LDA predicts that SrZn3 in R-3m, No. 166 (remark: doubtful: it includes the strain energy of another functional's geometry) has a formation energy per atom of -0.2 eV/atom.